Computed values

- MoTi (Pmmn, #59), (010)-oriented surface, 4.4 Å film: r2SCAN meta-GGA work function φ 4.47 eV
- SiW2 (Fddd, #70), (010)-oriented surface, 8.4 Å film: r2SCAN meta-GGA average nearest-neighbor distance 2.501 Å, separation of the film's two opposite outermost atomic planes 7.038 Å, minimum atomic pair distance r_min 2.465 Å
- ordered Cd0.4Zn0.6S0.4Se0.6 (R3m, #160): r2SCAN meta-GGA me* 0.13 m₀
- Ni6MnFe5 (Cm): SevenNet-0 (machine-learned potential) Debye characteristic temperature from elastic data 362.1 K
- TaIrCu2Ni2 (Imm2): MS-PBEl N(E) within ~0.4 eV of EF 0.725 states/eV per atom, mixing energy relative to TaIrCu4 and TaIrNi4 in the F-43m structure 23.17 meV atom⁻¹
- CaYO4 (Cm), P substituting for O (site 2 of 4), 25% P: AM05 N(E) within ~0.4 eV of EF 0.322 states/eV per atom
- Y3AuAl3Si2 (P31m), neutral Si vacancy, 27-atom cell: HSE06 hybrid DFT N(E) within ~0.4 eV of EF 0.354 states/eV per atom
- Ca2Pd4InSn (P-3m1): AM05 (remark: doubtful: it includes the strain energy of another functional's geometry) formation energy -0.66 eV/atom
- LaYIn6 (P4/mmm), Tl substituting for In (next to 8 In, 2 La and 2 Y), 1 in 24: vdW-DF3-opt2 (remark: doubtful: it includes the strain energy of another functional's geometry) energy of substitution 0.23 eV
- Ba5Ga (P4/mmm, #123), (110)-oriented surface, 11.7 Å film: HSE06 hybrid DFT (remark: doubtful: it includes the strain energy of another functional's geometry) γ_surf 0.32 J m⁻²
- trizirconium tetranitride (Zr3N4) (R-3m, #166): DD-r2SCANH calculated max. energy gap near EF 1.970 eV, calculated energy gap between occupied and unoccupied states 1.970 eV; vs experiment: Zr3N4 (phase not stated): band gap = 2.2 eV (approximate value)
- Al2CaZn2 (Cmme, #67), point defect Tl_Al (5-fold site), 1 in 12: r2SCAN meta-GGA energy of substitution 0.33 eV
- ordered Ta0.5Nb0.5W3 (Imm2, #44), (100)-oriented surface, 7.9 Å film: vdW-DF2 work function φ 3.78 eV
- Co2Fe3Pt (P-3m1, #164): SevenNet-l3i5 (machine-learned potential) incompressibility 231 GPa
- L12 Pt3Sn (Pm-3m, #221), point defect Al_Pt, 1 in 24: r2SCAN meta-GGA N(E) within ~0.4 eV of EF 0.347 states/eV per atom
- Al7Co5Cu2 (P4/mmm, #123): r2SCAN meta-GGA N(E) within ~0.4 eV of EF 0.380 states/eV per atom